First-principles data

[r2SCAN-D4//ωB97X-D3(BJ)] gas-phase ion-pair formation e⁻ + Htfac → CH3C(O)CHCCF3⁺ (as loosely held pieces) + OH⁻ + e⁻, parent molecule: trifluoroacetylacetone (enol) (remark: not checked against measurements): thermochemical reaction threshold ΔE(0 K) = 11.31 eV
[CCSD(T)//ωB97X-D3(BJ)] dipolar dissociation (DD) channel e⁻ + SiO(OH)₂ → [OH]⁻ + [SiO(OH)]⁺ + e⁻ (gas phase) (remark: not checked against measurements): thermochemical reaction threshold ΔE(0 K) = 12.74 eV
[ωB97M-V//ωB97X-D3(BJ)] gas-phase electron-impact dissociative ionization e + SiH₃Br → SiH₃⁺ + Br + 2e (remark: not checked against measurements): thermochemical reaction threshold ΔE(0 K) = 11.88 eV
[PBE0-D3(BJ)//ωB97X-D3(BJ)] the gas-phase ion-pair formation e⁻ + Ru(EtCp)Et(CO)2 → Ru(EtCp)Et(CO)⁻ (rearranged) + CO⁺ + e⁻ (remark: not checked against measurements): thermochemical reaction threshold ΔE(0 K) = 14.96 eV